Calculated properties

- reaction of the F⁻ anion with InF₂(H₂O)–NHIn(OH)₂(H₂O) (model compound for InN) that cleaves the In–N linkage in water, 3 additional explicit waters, etchant concentration 1 mol/L, via initial coordination of the entering group to the metal: ωB97M-V/SMD//B3LYP-D4 (remark: this method missed its lab check; the metal has fewer neighbors than in many solids, so may react far more easily than its film; the metal may hold too few waters; ωB97M-V's barriers on metals are below measured ones; forms with a further bridge, which can be much lower, were left out) ΔG‡(25 °C, largest rise from reactants or any earlier minimum) 76.7 kJ mol⁻¹, log₁₀(k_TST/s⁻¹) per bond (25 °C, [etchant] = 1 M) -0.6
- H₃O⁺-assisted cleavage of the Ge–N bond in GeF₃-NHGe(OH)₃ (a model cluster for the oxidized germanium nitride surface) by HF in water, microsolvated by 3 additional H2O, c(preassociated etchant) = 1 mol/L, competing associative path, not the lowest path found: ωB97M-V/C-PCM//B3LYP-D4 (remark: this method missed its lab check; rough, as a constrained structure stands in for a saddle) ΔG‡(25 °C, largest rise from reactants or any earlier minimum) 42.9 kJ mol⁻¹
- NH₃-assisted Si(NHSiH₃)(NH₂)₂-NHSiH₃ + H2O reaction (aqueous Si–N cleavage, silicon nitride cluster model), 3 additional explicit water molecules, 1 M etchant, associative mechanism: PBE0-D3(BJ)/SMD//B3LYP-D4 (remark: this method missed its lab check; ωB97M-V's Si-N barriers are far below those from measured etch rates) ΔG‡(25 °C, largest rise from reactants or any earlier minimum) 59.6 kJ mol⁻¹, log₁₀(k_TST/s⁻¹) per bond (25 °C, [etchant] = 1 M) 2.4
- the aqueous cleavage of the Si-N bond of Si(NH2)2-NH in the ring Si(NH2)2NH(SiH2NH)3 (a cluster model of silicon nitride) by HF with H3O⁺, 3 further explicit waters, etchant at 1 mol/L, its parts already together, associative path: ωB97M-V/SMD//B3LYP-D4 (remark: this method missed its lab check; another path, with a much lower barrier, may be taken instead; ωB97M-V's Si-N barriers are far below those from measured etch rates) ΔG‡(25 °C, largest rise from reactants or any earlier minimum) 43.2 kJ mol⁻¹, log10(k_Eyring/s⁻¹) per bond at 25 °C with 1 mol/L pre-associated etchant 5.2
- the aqueous cleavage of the Ti-N bond of Ti(NH2)3-NHTi(NH2)3 (a cluster model of a nitrogen-rich nitride of Ti) by H3PO4, 3 further explicit waters, etchant at 1 mol/L, an alternative to the lowest path found, a path on which the metal first binds the new group: LC-ωPBE-D3(BJ)/SMD//B3LYP-D4 (remark: this method missed its lab check; the metal has fewer neighbors than in many solids, so may react far more easily than its film; the metal may hold too few waters; ωB97M-V's barriers on metals are below measured ones; forms with a further bridge, which can be much lower, were left out) ΔG‡(25 °C, largest rise from reactants or any earlier minimum) 63.1 kJ mol⁻¹
- hydrolysis of Si(OH)₂F–OSi(OH)₃ (a cluster mimicking SiO₂) at the Si–O bond promoted by HF(aq), 3 additional explicit water molecules, 1 M etchant, associative mechanism: r2SCAN-D4/SMD//B3LYP-D4 (remark: this method missed its lab check) ΔG‡(25 °C, largest rise from reactants or any earlier minimum) 49.0 kJ mol⁻¹, log₁₀(k_TST/s⁻¹) per bond (25 °C, [etchant] = 1 M) 4.2
- aqueous oxidation of the Si-As bond of SiH2(OH)-AsH2 (a cluster model of arsenic-doped silicon) by H2O2 with F⁻, 3 additional explicit waters, 1 M preassociated etchant, alternative (not the lowest) path, multistep oxidation: r2SCAN-D4/SMD//B3LYP-D4 (remark: this method missed its lab check) ΔG‡(25 °C, largest rise from reactants or any earlier minimum) 55.9 kJ mol⁻¹
- aqueous reaction Si(NH₂)(OH)₂-N(SiH₃)₂ + F⁻ + NH₄⁺ (Si–N cleavage, silicon nitride cluster model), microsolvated by 3 additional H2O, c(preassociated etchant) = 1 mol/L, competing associative path, not the lowest path found: LC-ωPBE-D3(BJ)/SMD//B3LYP-D4 (remark: this method missed its lab check; ωB97M-V's Si-N barriers are far below those from measured etch rates) ΔG‡(25 °C, largest rise from reactants or any earlier minimum) 60.2 kJ mol⁻¹
- the aqueous cleavage of the Si-Si bond of Si(SiH3)F2-SiH3 (a cluster model of silicon) by water, 4 further explicit waters, in pure water, associative path: LC-ωPBE-D3(BJ)/SMD//B3LYP-D4 (remark: this method missed its lab check) ΔG‡(25 °C, largest rise from reactants or any earlier minimum) 89.7 kJ mol⁻¹, log10 of the pseudo-first-order Eyring rate constant per bond in s⁻¹ at 25 °C in pure water -2.9
- Si–O bond cleavage in Si(OH)₂F-OSi(OH)₃ (a cluster model of SiO₂) by H₃PO₄ in aqueous solution, 1 explicit waters added, 1 mol/L etchant, associative (A) path, not the lowest-lying path found: ωB97M-V/SMD//B3LYP-D4 (remark: this method missed its lab check) ΔG‡(25 °C, largest rise from reactants or any earlier minimum) 53.9 kJ mol⁻¹
- aqueous silicon–hydrogen bond oxidation in the Si(SiH₃)₃–H cluster model of Si with H₂O₂ as the oxidizer, 1 further explicit water, etchant at 1 mol/L, an alternative to the lowest path found, one-step oxidation: LC-ωPBE-D3(BJ)/SMD//B3LYP-D4 (remark: this method missed its lab check; a closed shell was kept, though an open one is lower) ΔG‡(25 °C, largest rise from reactants or any earlier minimum) 210.0 kJ mol⁻¹
- splitting of SnF₃-OSn(OH)₃ (SnO₂ model cluster) at the Sn–O bond by H₂O₂ (its O–O bond remaining unbroken) under aqueous conditions, 3 additional explicit waters, etchant concentration 1 mol/L, via initial coordination of the entering group to the metal: PBE0-D3(BJ)/SMD//B3LYP-D4 (remark: this method missed its lab check; the metal has fewer neighbors than in many solids, so may react far more easily than its film; the metal may hold too few waters; ωB97M-V's barriers on metals are below measured ones; forms with a further bridge, which can be much lower, were left out) Gibbs energy of activation at 25 °C taken as the largest increase from the reactants or any preceding minimum on or off the reaction path 55.2 kJ mol⁻¹, log₁₀(k_TST/s⁻¹) per bond (25 °C, [etchant] = 1 M) 3.1
- water-phase oxidation of Ge-H in the SiGe model cluster GeH₂(SiH₃)-H by H₂O₂ with HCl, 3 additional explicit water molecules, 1 M preassociated etchant, single-step oxidation: r2SCAN-D4/SMD//B3LYP-D4 (remark: this method missed its lab check; B3LYP-D4 and ωB97M-V disagree, so the saddle may be misplaced; ωB97M-V's barriers for Ge and SiGe are far above those from measured etch rates) ΔG‡(25 °C, largest rise from reactants or any earlier minimum) 75.1 kJ mol⁻¹, log10(k_Eyring/s⁻¹) per bond at 25 °C with 1 mol/L pre-associated etchant -0.4
- the aqueous cleavage of the Si-H bond of SiH2(CH3)-H (a cluster model of hydrogen-rich SiC or SiCO) by HF2⁻, 3 further explicit waters, etchant at 1 mol/L, associative path: PBE0-D3(BJ)/SMD//B3LYP-D4 (remark: this method missed its lab check) ΔG‡(25 °C, largest rise from reactants or any earlier minimum) 83.7 kJ mol⁻¹, log₁₀(k_TST/s⁻¹) per bond (25 °C, [etchant] = 1 M) -1.9
- aqueous-phase scission of the tin–oxygen bond in SnF₃-OSn(OH)₃ (a molecular model for SnO₂) by the HF₂⁻ ion, 3 additional explicit waters, etchant concentration 1 mol/L, via initial coordination of the entering group to the metal: ωB97M-V/SMD//B3LYP-D4 (remark: this method missed its lab check; the metal has fewer neighbors than in many solids, so may react far more easily than its film; the metal may hold too few waters; ωB97M-V's barriers on metals are below measured ones; forms with a further bridge, which can be much lower, were left out) ΔG‡(25 °C, largest rise from reactants or any earlier minimum) 81.6 kJ mol⁻¹, log₁₀(k_TST/s⁻¹) per bond (25 °C, [etchant] = 1 M) -1.5
- aqueous cleavage of the Ge-Si bond of Ge(OH)2-Si on an edge of a ten-atom cage cut from silicon and capped with H, as on a (100) face, with Si elsewhere (a cluster model of SiGe) by HF, 3 extra explicit H2O, [etchant] = 1 M, associative alternative to the lowest pathway found: r2SCAN-D4/SMD//B3LYP-D4 (remark: this method missed its lab check; ωB97M-V's barriers for Ge and SiGe are far above those from measured etch rates) ΔG‡(25 °C, largest rise from reactants or any earlier minimum) 122.0 kJ mol⁻¹
- the aqueous cleavage of the Si-O bond of Si(OH)3-OSiH3 (a cluster model of SiO2) by H3PO4, 1 further explicit water, etchant at 1 mol/L, associative path: ωB97M-V/C-PCM//B3LYP-D4 (remark: this method missed its lab check) ΔG‡(25 °C, largest rise from reactants or any earlier minimum) 75.8 kJ mol⁻¹, log₁₀(k_TST/s⁻¹) per bond (25 °C, [etchant] = 1 M) -0.5
- aqueous oxidation of the Si-Si bond of SiH(OSiH3)2-SiH3 (a cluster model of silicon's native oxide) by H2SO5, 3 additional explicit water molecules, 1 M preassociated etchant, single-step oxidation: ωB97M-V/SMD//B3LYP-D4 (remark: this method missed its lab check) ΔG‡(25 °C, largest rise from reactants or any earlier minimum) 96.5 kJ mol⁻¹, log10(k_Eyring/s⁻¹) per bond at 25 °C with 1 mol/L pre-associated etchant -4.1
- rupture of the Si–F bond on acid (H₃O⁺) hydrolysis of Si(OH)₃-F in water, 4 additional explicit water molecules, 1 M etchant, associative mechanism: r2SCAN-D4/SMD//B3LYP-D4 (remark: this method missed its lab check; probably too high, as the hydronium must stay beside the bond) ΔG‡(25 °C, largest rise from reactants or any earlier minimum) 79.3 kJ mol⁻¹, log₁₀(k_TST/s⁻¹) per bond (25 °C, [etchant] = 1 M) -1.1
- SiF₃-CH₂Cl cluster (modelling a low-k film, as deposited or after a plasma) undergoing Si-C bond cleavage by HF in water, 3 additional explicit water molecules, 1 M etchant, associative mechanism: r2SCAN-D4/SMD//B3LYP-D4 (remark: this method missed its lab check) ΔG‡(25 °C, largest rise from reactants or any earlier minimum) 111.8 kJ mol⁻¹, log₁₀(k_TST/s⁻¹) per bond (25 °C, [etchant] = 1 M) -6.8
- the aqueous cleavage of the Si-H bond of SiH3-H by HF2⁻ with NH4⁺, 3 further explicit waters, etchant at 1 mol/L, its parts already together, associative path: PBE0-D3(BJ)/SMD//B3LYP-D4 (remark: this method missed its lab check) ΔG‡(25 °C, largest rise from reactants or any earlier minimum) 68.0 kJ mol⁻¹, log10(k_Eyring/s⁻¹) per bond at 25 °C with 1 mol/L pre-associated etchant 0.9
- In–O bond cleavage in In(OH)F(H₂O)-OIn(OH)₂(H₂O) (a cluster model of In₂O₃) by HCl in aqueous solution, route starting with metal binding of the new group, in 1 M pre-associated etchant with 3 extra explicit solvent waters: PBE0-D3(BJ)/SMD//B3LYP-D4 (remark: this method missed its lab check; the metal has fewer neighbors than in many solids, so may react far more easily than its film; the metal may hold too few waters; ωB97M-V's barriers on metals are below measured ones; forms with a further bridge, which can be much lower, were left out) ΔG‡(25 °C, largest rise from reactants or any earlier minimum) 32.4 kJ mol⁻¹, log10(k_Eyring/s⁻¹) per bond at 25 °C with 1 mol/L pre-associated etchant 7.1
- Si-O bond cleavage of the Si(C₂H₅)(CH₃)₂-OSiH₃ cluster for a silylated oxide or low-k film, via acid hydrolysis by H₃O⁺ in water, 3 extra explicit H2O, [etchant] = 1 M, associative alternative to the lowest pathway found: r2SCAN-D4/SMD//B3LYP-D4 (remark: this method missed its lab check; probably too high, as the hydronium must stay beside the bond) ΔG‡(25 °C, largest rise from reactants or any earlier minimum) 105.4 kJ mol⁻¹
- H₃PO₄-assisted hydrolysis of the Ge-H bond in GeH(SiH₃)₂-H, a SiGe cluster model, in water, 1 M etchant, +3 explicit H2O, direct reaction, no adduct formed: ωB97M-V/SMD//B3LYP-D4 (remark: this method missed its lab check; ωB97M-V's barriers for Ge and SiGe are far above those from measured etch rates) ΔG‡(25 °C, largest rise from reactants or any earlier minimum) 149.7 kJ mol⁻¹, log₁₀(k_TST/s⁻¹) per bond (25 °C, [etchant] = 1 M) -13.4, dilute-limit log k at 25 °C (k = second-order Eyring rate constant per bond in M⁻¹ s⁻¹) -13.4
- aqueous cleavage of the Si-Si bond of SiHF-Si on an edge of a ten-atom cage cut from silicon and capped with H, as on a (100) face (a cluster model of silicon) by acid hydrolysis with H3O⁺, associative pathway, second alternative to the lowest one located, 3 additional explicit waters, etchant concentration 1 mol/L: LC-ωPBE-D3(BJ)/SMD//B3LYP-D4 (remark: this method missed its lab check; rough, as a constrained structure stands in for a saddle; probably too high, as the hydronium must stay beside the bond) ΔG‡(25 °C, largest rise from reactants or any earlier minimum) 174.7 kJ mol⁻¹
- aqueous cleavage of the Si-O bond of SiH2(SiH3)-OH (a cluster model of silicon) by OH⁻, 3 additional explicit water molecules, 1 M etchant, associative mechanism: r2SCAN-D4/SMD//B3LYP-D4 (remark: this method missed its lab check) ΔG‡(25 °C, largest rise from reactants or any earlier minimum) 50.6 kJ mol⁻¹, log₁₀(k_TST/s⁻¹) per bond (25 °C, [etchant] = 1 M) 3.9
- the aqueous cleavage of the Si-N bond of Si(NH2)3-NH2 (a cluster model of silicon nitride) by H3PO4, 1 further explicit water, etchant at 1 mol/L, associative path: LC-ωPBE-D3(BJ)/SMD//B3LYP-D4 (remark: this method missed its lab check; ωB97M-V's Si-N barriers are far below those from measured etch rates) ΔG‡(25 °C, largest rise from reactants or any earlier minimum) 45.5 kJ mol⁻¹, log₁₀(k_TST/s⁻¹) per bond (25 °C, [etchant] = 1 M) 4.8
- the aqueous cleavage of the Si-N bond of SiH3-NHSiH3 (a cluster model of hydrogen-rich nitride or polysilazane) by H3PO4, 3 further explicit waters, etchant at 1 mol/L, associative path: LC-ωPBE-D3(BJ)/SMD//B3LYP-D4 (remark: this method missed its lab check; rough, as its top isn't a saddle; ωB97M-V's Si-N barriers are far below those from measured etch rates) ΔG‡(25 °C, largest rise from reactants or any earlier minimum) 53.6 kJ mol⁻¹, log₁₀(k_TST/s⁻¹) per bond (25 °C, [etchant] = 1 M) 3.4
- Si-O bond cleavage in Si(OH)₃-OH by H₃PO₄ in aqueous solution, no extra explicit H2O, [etchant] = 1 M, alternative associative pathway, not the lowest found: LC-ωPBE-D3(BJ)/SMD//B3LYP-D4 (remark: this method missed its lab check) ΔG‡(25 °C, largest rise from reactants or any earlier minimum) 57.0 kJ mol⁻¹
- splitting of the Si–Si bond of the Si model cluster Si(OH)₃-Si(OH)₃ on reaction with the OH⁻ anion under aqueous conditions, 3 additional explicit water molecules, 1 M etchant, associative mechanism: PBE0-D3(BJ)/SMD//B3LYP-D4 (remark: this method missed its lab check; B3LYP-D4 and ωB97M-V disagree, so the saddle may be misplaced) ΔG‡(25 °C, largest rise from reactants or any earlier minimum) 62.5 kJ mol⁻¹, log₁₀(k_TST/s⁻¹) per bond (25 °C, [etchant] = 1 M) 1.8
- aqueous cleavage of the Si-N bond of SiCl(OH)2-NHSiH3 (a cluster model of nitride with leftover Cl) by water (helped by NH3), 3 additional explicit water molecules, 1 M etchant, associative mechanism: PBE0-D3(BJ)/SMD//B3LYP-D4 (remark: this method missed its lab check; ωB97M-V's Si-N barriers are far below those from measured etch rates) ΔG‡(25 °C, largest rise from reactants or any earlier minimum) 58.0 kJ mol⁻¹, log₁₀(k_TST/s⁻¹) per bond (25 °C, [etchant] = 1 M) 2.6
- aqueous cleavage of the Si-O bond of Si-OH at a corner of the cage Si4O6, whose other corners bear H (a cluster model of SiO2) by acid hydrolysis with H3O⁺, 3 additional explicit water molecules, 1 M etchant, associative mechanism: r2SCAN-D4/SMD//B3LYP-D4 (remark: this method missed its lab check; probably too high, as the hydronium must stay beside the bond) ΔG‡(25 °C, largest rise from reactants or any earlier minimum) 66.5 kJ mol⁻¹, log₁₀(k_TST/s⁻¹) per bond (25 °C, [etchant] = 1 M) 1.1